* bare (110) face of GaAs, Si atom (in SiH3; bonded to 3 H, and to As of the surface) of the adsorbed product of the step SiH3(NiPr2) → SiH3* + NiPr2*, adsorbed at an areal density of 0.74/nm²: r2SCAN on r2SCAN+rVV10 geometries (remark: the product may have lower forms) ground-state Bader charge of Si 2.33 e, Bader charge of Si with the core hole (hole charge included) 1.16 e, adsorbate Bader electron gain in the core-hole state (overstates charge transfer) 0.90
* fully NH-covered TiN(111), with NH on the N sites that continue the bulk lattice, N atom (in C6H18N3Ti; bonded to 2 H and Ti) of the adsorbed product of the step N-Ti(NEtMe)3* + NH3 → N-Ti(NH2)(NEtMe)2* + HNEtMe (earlier: Ti(NEtMe)4 binds at N-H and loses NEtMe as HNEtMe), adsorbed at an areal density of 1.08/nm²: r2SCAN ΔSCF on r2SCAN+rVV10 geometries (remark: not checked against measurements; an idealized termination; the product may have lower forms) nitrogen 1s chemical shift (initial-state part, relative to nitrogen bonded to 3 H in NH3 vapour, after adding the work function of the surface without adsorbates) -1.64 eV
* interstitial O near the interface of SiO2 on Si0.75Ge0.25(110) strained to Si, 1.8 Å into the Si0.75Ge0.25 from interface 1, bonded to 2 Si at charge 0, bonded to 2 Si at charge -2: TASK (remark: one site in one model; the same calculation in HSE06 missed its lab check) U_eff (q = -1) -1.29 eV
* Mo2C (Pbcn, No. 60), Zr incorporated on the Mo sublattice: r2SCAN (remark: not checked against measurements) dissolution energy of Zr with elemental bulk Zr and Mo as reference states -0.94 eV
* Ni interstitial in hydrogenated amorphous silicon carbonitride (a-SiCN:H, 39 at.% H), net charge 0, mean of the cells: r2SCAN (remark: the glass is a bond-switching model) QTAIM charge of Ni at the transition state of migration 0.11 e, E_strain(TS) of the amorphous host, migration 0.57 eV
* ZrSiO4 (amorphous), reaction Si-O + NH3 → Si-NH2 + H-O of one molecule with one Si-O bond, at one 1.68 Å bond picked for a low product, with the attacked Si bonded to 4 O, and the leaving O to 1 Si and 2 Zr at angles of 101° and 129° to the bond, at the transition state: r2SCAN+rVV10 (remark: a learned potential made the glass; other bonds change too) imaginary vibrational frequency with the remaining glass atoms frozen 1127 cm⁻¹, internuclear distance r between the attacked silicon and the leaving oxygen 1.89 angstrom, r(Si_attacked–N_molecule) 1.77 angstrom, d(N_molecule–H_transferred) 1.51 angstrom, interatomic distance between the departing O and the migrating H 1.18 angstrom
* amorphous indium gallium oxide with an atomic In:Ga ratio of 1:2, O atom (bonded to 3 Ga; 3.95 Å from the defect) at interstitial H (charge +1; as a hydroxyl; nearest metals Ga at 2.6 Å, Ga at 2.6 Å, Ga at 2.7 Å, Ga at 3.1 Å and In at 3.3 Å): LAK on r2SCAN geometries (remark: such values missed their lab check; a learned potential made the glass; includes a lasting rearrangement of the glass) ¹⁷O quadrupole coupling C_Q (eQV_zz/h) 5.53 MHz
* In-Ga-Zn oxide (amorphous, 2:1:3 metal atomic ratio), O atom (neighbours Ga at 1.82 Å (which has 4 O), Zn at 1.90 Å (4 O), In at 2.21 Å (6 O), In at 2.63 Å (6 O)), non-defective cell, melt-quench realization 3, spectrum broadened by 1 eV, photon energies calibrated using the experimental ZnO peak: LAK with a full core hole on r2SCAN geometries (remark: not checked against measurements; a learned potential made the glass) O K-edge XAS peak cross-section (1st of 3 peaks) 1.09 Mb, σ_peak (O K-edge, 2nd of 3 peaks) 0.72 Mb, absolute height of the 3rd of 3 oxygen K-edge absorption peaks 0.39 Mb
* α-Al2O3(0001) slab with a fluorinated surface holding 10.2 F per nm², ligand transfer F* + TiCl4 → Cl* + TiFCl3, which hands Cl to a top Al atom (originally bonded to 2 O and 2 F), 1.37 nm^2 surface supercell: HSE06-D3(BJ)//r2SCAN+rVV10 (remark: r2SCAN+rVV10 missed its lab check on barriers; a higher saddle may lie on the way; a lower path may exist; a more strongly bound state lies off this path; the starting site has a lower form) overall energy barrier, desorption included (largest energy rise from any state to any later state) 0.99 eV
* alpha-cristobalite SiO2 (101) (chlorine coverage: 4.9 atoms/nm²), one impact of a neutral 25 eV Ar atom, incidence normal to the surface, impact site 0.1 Å from the uppermost Si atom, passing 0.79 Å from Cl sitting 1.9 Å above the top and 0.10 Å from Si sitting at the top, target at 0 K, taken at the strongest force on the projectile: r2SCAN+rVV10 on r2SCAN geometries (remark: not checked against measurements; one trajectory, not a mean) potential energy with respect to the substrate at rest and the projectile at infinite separation 10.61 eV
* polar orthorhombic (Pca21) Hf0.5Zr0.5O2 with Ba on 6.25% of the cation sites and compensating vacancies on 3.12% of the O sites, (111) layer under equibiaxial strain of 0%, one Hf15Zr15Ba2O62 special quasi-random cell, domain-wall-free switching through Pbcm with oxygen displaced across the cation layers: LDA (remark: not checked against measurements) barrier height for polarization switching 126.0 meV per formula unit, energy difference between the reversed and initial states at fixed dopant positions -0.2 meV per formula unit, spontaneous polarisation along c, taken as half the switched charge 60.0 μC/cm²
* Ta (Im-3m, No. 229), randomly distributed Ru_Ta substitutional defects, c = 12.0/100 per lattice site: PBEsol g(EF), electronic density of states per atom at the Fermi level 0.94 states/(eV atom)
* rutile SnO2 (P42/mnm), Al on Sn's site next to Ta on Sn's site, charge +1, spin 1/2, about Cs symmetry, nucleus: Sn with 6 O at 2.01 to 2.21 Å, 2.21 Å from the atom with the most spin: DD-PBE0 on HSE06 geometries ∫(ρ↑ − ρ↓) dV over the atom's Voronoi cell -0.006 electrons
* the reaction HCl* → Cl* + H* on Al/Rh-terminated RhAl(110) precovered with 6.9 Cl per nm², 1.01 nm² cell: harmonic transition-state theory on optB88-vdW//rev-vdW-DF2 (remark: the same calculation in rev-vdW-DF2 missed its lab check on clean surfaces' barriers; any barrier to entering the layer is left out) decadic logarithm of the reactive sticking coefficient at 300 °C in the absence of blocking by the layer -1.3
* Ir(111), with a quarter layer of O in fcc hollows (2×2), Cl atom (bonded to Mo; one of 2 alike) of intact adsorbed MoOCl4, coverage 0.98 per nm²: PBEsol ΔSCF on r2SCAN+rVV10 geometries (remark: its lab check passed, but had no case like this; at best metastable, as a reacted form is lower) EB(Cl 2p3/2) (EF = 0, calibrated to one experimental line) 197.47 eV
* the reaction Ru(acac)2(CO)2* → Ru(CH3C(O)CHC(CH2)O)(acac)(CO)2* + H* on Ru(10-15) precovered with 5.9 CO per nm², 1.69 nm² cell, acac: acetylacetonate: harmonic transition-state theory on optB88-vdW//rev-vdW-DF2 (remark: the same calculation in rev-vdW-DF2 missed its lab check on clean surfaces' barriers; may be too fast, as any rise to the separated fragments isn't counted) base-10 logarithm of the forward reaction rate constant in s⁻¹ at 200 °C 5.9, base-10 logarithm of the forward reaction rate constant in s⁻¹ at 300 °C 7.0, base-10 logarithm of the forward reaction rate constant in s⁻¹ at 400 °C 7.8
* the reaction Co(iPr-amd)2(g) + 8 O3(g) → Co(s) + 12 CO2(g) + 4 HCN(g) + 15 H2(g), iPr-amd: N,N'-diisopropylacetamidinate: ωB97M(2) with measured sublimation enthalpies (remark: the same calculation in ωB97M-V missed its lab check) enthalpy of reaction at 298 K -55.67 eV
* the reaction SiHI* → SiI* + H* on Si-terminated HfSi(210) (axes b < c < a): harmonic transition-state theory on rev-vdW-DF2 (remark: this method missed its lab check on barriers) base-10 logarithm of the forward reaction rate constant in s⁻¹ at 200 °C 8.4, base-10 logarithm of the forward reaction rate constant in s⁻¹ at 300 °C 9.3, base-10 logarithm of the forward reaction rate constant in s⁻¹ at 400 °C 9.9, log10 of the reverse rate coefficient in s⁻¹ per surface site at 300 °C, for unit coverages of the reacting species 11.3
* cubic diamond (C), substitutional Be neighboring substitutional Mg, charge -1, spin 1/2, about Cs symmetry, nucleus: Be with 6 C at 1.62 to 1.92 Å and 1 Mg at 1.91 Å, part of the defect, 3.43 Å from the atom with the most spin: HSE06 ⁹Be hyperfine eigenvalue with the smallest magnitude 0.29 MHz, ⁹Be hyperfine eigenvalue with the intermediate magnitude 0.65 MHz, principal hyperfine value of Be-9, largest in magnitude 0.98 MHz
* bulk zinc blende (F-43m) ZnO: PBEsol on r2SCAN+rVV10 geometries (remark: not checked against measurements) ΔE vs. bulk WZ (P63mc) 13.9 meV per cation
* free-standing (111) slab of polar orthorhombic (Pca21) HfO2 with 6 cation layers, polar axis c, with 1 × (OH⁻ added on the positive face and H⁺ added on the negative face), doped with 2 N for O and 1 O vacancy per 45 Å² cell, dopants in the outermost cation layer at the polarization's negative face: r2SCAN+rVV10 (remark: not checked against measurements; includes a lasting rearrangement of the host) shortest distance from O vacancy to N 2.96 Å, d_min(N–N) 3.51 angstrom, mean bond-vector change far from the dopant atoms 0.00 angstrom
* Au_4 on β-Si3N4(10-10) (4.5 NH2 nm⁻² and 4.5 NH nm⁻²), lowest-energy non-flat-lying structure: r2SCAN+rVV10 shortest intracluster Au–Au distance 2.50 angstrom, shortest distance to a surface N atom 2.18 angstrom, Bader charge transfer from the cluster to the support (positive when the cluster loses electrons) -0.46 e, net Hirshfeld spin moment of the cluster 0.0 μB, E_adh, frozen free-cluster reference (positive = bound) 4.42 eV
* hexagonal La2O3 (P-3m1), Cr on La's site, charge -2, spin 5/2, about C1 symmetry, nucleus: O with 3 La at 2.35 to 2.36 Å and 1 Cr at 2.63 Å, 2.63 Å from the atom with the most spin: DD-PBE0 on HSE06 geometries (remark: this charge is never the stable one; the ground state is unsure) ¹⁷O isotropic hyperfine coupling constant -4.67 MHz, A_dip(¹⁷O) (A∥ = A_iso + 2A_dip) -0.31 MHz, CQ(¹⁷O) -1.61 MHz, ∫(ρ↑ − ρ↓) dV over the atom's Voronoi cell 0.042 electrons
* Ag substituting for Si at the (011) twin boundary in MnP-type NiSi, most stable site, one solute atom per 0.66 nm²: r2SCAN closest Ag-Ni separation at the solute atom 2.48 angstrom, closest Ag-Si separation at the solute atom 2.64 angstrom, QTAIM charge of the Ag solute -0.07 e, V_Voronoi of the Ag solute 14.4 Å3
* Nb2O5 (amorphous), one N2 molecule, most stable location in one simulation box, center-to-nearest-atom distance in undisturbed glass: 2.77 Å, shortest contact: N···Nb 2.60 Å: rev-vdW-DF2 on r2SCAN+rVV10 geometries (remark: not checked against measurements; a learned potential made the glass) incorporation energy relative to the isolated gas species (negative if bound) -0.33 eV
* 2×1 Si(001) surface (clean except at the reaction site), band of the twist of SiH2 bonded to two Ge (one mode per cell) at the reacting site before the step SiH2* → SiH* + H* (bridging neighbouring atoms of two dimers in one row (Ge and Ge)), supercell cross-section 2.4 nm²: PBEsol harmonic vibrational wavenumber ν̃ 542 cm⁻¹
* diamond-cubic Ge (Fd-3m, No. 227), substitutional Al neighboring substitutional S, total spin moment of 1 μB in the 0 charge state and 0 μB in the -1 charge state: HSE06 (remark: it has rearranged away from the named sites; one vibration describes it poorly; such values missed their lab check) energy of the effective phonon mode at charge 0, 1D configuration coordinate for the 0/-1 transition 12 meV, Huang–Rhys factor in charge state -1, starting from the geometry of charge state 0 19, energy of the effective phonon mode at charge -1, 1D configuration coordinate for the 0/-1 transition 13 meV
* gas-phase ligand-exchange reaction ReF6 + BH3 → ReHF5 + BH2F: transition-state theory with Eckart tunneling on PW6B95-D3(BJ)//ωB97X-D3(BJ) (remark: not checked against measurements; strong spin-orbit coupling is left out) log10 rate constant (cm3 molecule-1 s-1, 100 °C, high-P limit) -16.4, log10 rate constant (cm3 molecule-1 s-1, 200 °C, high-P limit) -15.6, log10 rate constant (cm3 molecule-1 s-1, 300 °C, high-P limit) -15.0, log10 rate constant (cm3 molecule-1 s-1, 400 °C, high-P limit) -14.6
* CaF2 (Fm-3m), Bi on Ca's site: r2SCAN with HSE06 band edges (remark: spin-orbit coupling matters here, and is left out; an unsure finite-size correction; the carriers may be the host's own; a charge may not be stable; the host's gap may be too narrow) charge-state transition level (3+/2+) referenced to the VBM 0.56 eV, charge-state transition level (3+/2+) under the CBM 8.89 eV, charge-state transition level (2+/1+) referenced to the VBM 1.12 eV, charge-state transition level (2+/1+) under the CBM 8.33 eV
* reaction Ta(CH3)3Cl2* → Ta(CH2)(CH3)2Cl2* + H* on Si-terminated TaSi2(10-12) precovered with 6.5 CH3 per nm², cell cross-section 1.53 nm^2: harmonic transition-state theory on rev-vdW-DF2 (remark: this method missed its lab check on clean surfaces' barriers; the surface itself rearranges; the layer rearranges into a higher form than its reference, and a lower one may exist; a lower path, on which other bonds change too, may exist; may be too fast, as any rise to the separated fragments isn't counted) base-10 logarithm of the forward reaction rate constant in s⁻¹ at 200 °C -7.8, base-10 logarithm of the forward reaction rate constant in s⁻¹ at 300 °C -5.1, base-10 logarithm of the forward reaction rate constant in s⁻¹ at 400 °C -3.1, decadic logarithm of the reactive sticking coefficient at 300 °C in the absence of blocking by the layer -18.6
* GeSe2 (amorphous), reaction Se-Se + HCl → Se-Cl + H-Se of one molecule with one Se-Se bond, at one 2.4 Å bond picked for a low transition state, with the attacked Se bonded to 1 Ge and 1 Se, and the leaving Se to 1 Ge and 1 Se at an angle of 94° to the bond, in the product: r2SCAN+rVV10 (remark: a learned potential made the glass) partial charge of the attacked selenium from Bader analysis -0.04 e, net atomic charge of the leaving Se from Bader analysis -0.10 e, Bader charge of the molecule-derived Cl -0.52 e, Bader charge on the transferred H atom -0.06 e
* the reaction Al(CH3)2Cl* → Al(CH3)Cl* + CH3* on Al-terminated Al3Ti(110) precovered with 8.6 Br per nm², 1.4 nm² cell: harmonic transition-state theory on RPBE//rev-vdW-DF2 (remark: the surface itself rearranges; the layer rearranges into a lower form than its reference; the layer has a lower arrangement that the search missed; counts from the reactant's rearranged layer; the top may be too high, as its layer is in a higher form than the reactant's; may include a further rebuilding of the surface; a lower path, on which other bonds change too, may exist; only an estimate, as no saddle converged; may be too fast, as any rise to the separated fragments isn't counted; the reactant is unbound in this method, so this means little) base-10 logarithm of the forward reaction rate constant in s⁻¹ at 200 °C -45.2, base-10 logarithm of the forward reaction rate constant in s⁻¹ at 300 °C -35.3, base-10 logarithm of the forward reaction rate constant in s⁻¹ at 400 °C -28.4